r2SCAN gives TaSiC2 in P-6m2 a density of 8.206 g/cm³, a mean distance to the nearest neighbour of 2.015 Å, a lattice constant a of 3.490 Å, a lattice constant c of 4.471 Å and a mean distance from the Si site to its 5 nearest neighbours of 2.103 Å.

SevenNet-0 (machine-learned potential) gives AlGaP2 in P-4m2 (-1% equibiaxial strain in (001)) an energy relative to the unstrained cell of 1.217 meV/atom and a mean in-plane stress, positive in tension of -0.938 GPa.

PET-OMAD-S (machine-learned potential) gives L10 CuNi a bulk modulus of 190 GPa.

PBEsol predicts that PtTe in P42/mmc (remark: doubtful) has a lattice constant c of 6.756 Å and a density of 10.26 g/cm³.